DFT results

At the rev-vdW-DF2 level, the reaction AlH2(CH3)* → AlH(CH3)* + H* on Al-terminated RuAl(100) (remark: the saddle has no imaginary mode on a rigid slab) shows a dTS(Al-H), breaking bond of 3.57 angstrom, a transition-state net Bader charge of the adsorbate of -0.51 e and a zero-point energy correction to the forward activation energy of -0.08 eV.

At the HSE level, S on O's site in rhombohedral YOF (space group R-3m) (remark: a charge may not be stable; the carriers may be the host's own) shows a PL FWHM (300 K, hole capture, initial charge -1) of 0.66 eV.

According to RPBE//r2SCAN+rVV10, the reaction H2O(g) → OH* + H* (dissociative adsorption) at the two atoms of one dimer (bare Si and bare Si) on otherwise H-covered Si(001)-2×1 (2.36 nm² cell) (remark: r2SCAN+rVV10 missed its lab check on barriers) has an energy barrier measured from the adsorbed state of 0.26 eV, an energy of the transition state above the separated reactants of -0.09 eV and a reverse activation energy of 2.13 eV.

At the rev-vdW-DF2//r2SCAN+rVV10 level, the ligand transfer O* + SF4 → O-SF3* + F*, which hands F to a top Ti atom (originally bonded to 5 O) on pristine anatase TiO₂(101) (simulation cell with a 1.55 nm² cross-section parallel to the surface) (remark: not checked against measurements; a ligand has nearly transferred in the adsorbed state) shows a binding energy of the reactant on the surface before reaction (negative if bound) of -0.90 eV.